- Y3RhPt2Zn2Sn in Amm2: DFT (r2SCAN) per-atom electron population of the occupied Zn(3d) states 10, occupied Zn 3d band center relative to the Fermi level -7.16 eV, per-atom electron population of the occupied Sn(5s) states 1.4, occupied Sn 5s band center relative to the Fermi level -7.95 eV, per-atom electron population of the occupied Sn(5p) states 2.9, occupied Sn 5p band center relative to the Fermi level -3.12 eV